First-principles data

* Sr3P3N7 (P2/c): r2SCAN meta-GGA rms displacement at 298 K (N, a) 0.077 Å, rms displacement at 298 K (N, b) 0.078 Å, rms displacement at 298 K (N, c) 0.080 Å
* BaSr4Au2O8 (I4/mmm, #139): r2SCAN meta-GGA rms displacement at 298 K (O, c) 0.098 Å, rms displacement at 298 K (O, perpendicular to c) 0.094 Å